formula	space group	system	theory	remark	result
HfAuAg	P4/mmm, tetragonal	(110) facet, thickness t = 5.0 Å	r²SCAN	-	average nearest-neighbor distance ⟨dNN⟩ 2.830 Å; slab thickness d between the centres of the outermost atoms 2.772 Å; shortest interatomic distance 2.797 Å
TaCo	Cmcm, orthorhombic	-	SOGGA	-	N(E) within ~0.4 eV of EF 1.138 states/eV per atom
Ti2Nb5Mo	I4/mmm, tetragonal	(100) facet, thickness t = 4.6 Å	r²SCAN	-	average nearest-neighbor distance ⟨dNN⟩ 2.620 Å; slab thickness d between the centres of the outermost atoms 2.400 Å; shortest interatomic distance 2.570 Å
MnTe2	Cmcm, orthorhombic	neutral Te-on-Mn antisite defect, 24-atom supercell, Mn-rich conditions	PET-OMat-S (machine-learned potential)	doubtful: it includes the strain energy of another functional's geometry	ΔEf 1.75 eV
FeWO4Cl	P4/nmm, tetragonal	neutral W vacancy defect, 28 atoms per supercell	rVV10	not the ground state	net magnetic moment of the simulation cell (spin only) 14 μ_B
Rb2TaCl6	Fm-3m, cubic	-	r²SCAN	-	V/N 28.1 Å3/atom
Nb2AlC MAX phase	-	-	HSE06	-	N(E) within ~0.4 eV of EF 0.302 states/eV per atom
TiCu2	Cmcm, orthorhombic	(010) facet, thickness t = 6.8 Å	r²SCAN	doubtful: it includes the strain energy of another functional's geometry	surface energy γ 1.77 J/m^2